Computed values

Sr2TiSnO6 (I4/m) was studied in HSE06, where its enthalpy of formation equals -2.8 eV atom⁻¹. V5Fe3 (Cmmm) was studied in PET-OMat-S (machine-learned potential), where its bulk elastic modulus equals 194 GPa. Within EAM (force field), AgCu3Al2 (Cmmm) (remark: doubtful: it relaxed to a cell whose proportions differ from the given one's by over 8%) is found to have a volume of 15 A^3/atom. Within PET-OMat-S+D3(BJ) (machine-learned potential), InGa3Te2S2 (P3m1) is found to have a second-order elastic constant C44 of 3.09 GPa and a ν_VRH of 0.387. double perovskite Ba2CdWO6 was studied in PBEsol, where its lowest optical phonon frequency at Γ (imaginary shown as negative) equals -106.0 cm^-1, its mean electronic dielectric constant ε_∞ equals 4.855, its n_∞ (orientational average) equals 2.203 and its birefringence (n_e − n_o) equals 0.000. η-Ti3N2 was studied in MACE-MPA-0 (machine-learned potential), where its volume equals 11 A^3/atom. Within PBEsol+D3(BJ), NaSbSe2 (R-3m) (-1.5% biaxial strain in the (11-20) plane) is found to have a strain-induced change in total energy of 3.178 meV per atom and an average in-plane stress (tensile positive) of -1.424 GPa. RbRhF6 (R-3m) was studied in r2SCAN, where its net magnetic moment μ equals 0.2 μB per atom. Within SCAN, NaCaP (P-62m) is found to have a calculated VBM–CBM gap of 1.7 eV. Within PBEsol, Ga7As6N (I-4m2) is found to have a bulk elastic modulus of 77 GPa. Within PBEsol, ScAgCuMg (F-43m) is found to have an enthalpy of formation of -0.2 eV atom⁻¹. Within HSE06, KClF2 (P6_3/mmc) is found to have a calculated VBM–CBM gap of 5.3 eV. Be2HgZnTe4 (Pmm2) was studied in N12, where its Debye temperature (elastic) equals 229.0 K. Within HSE06, Zn5S2Te3 (I-4m2) is found to have a m_e* of 0.15 m_0. Within optB86b-vdW, Hf2N2AtBr (C2/c) (remark: doubtful: it includes the strain energy of another functional's geometry) is found to have an enthalpy of formation of -1.7 eV atom⁻¹. Within HSE06, W2CSi (Pmc21) is found to have an enthalpy of formation of 0.2 eV atom⁻¹.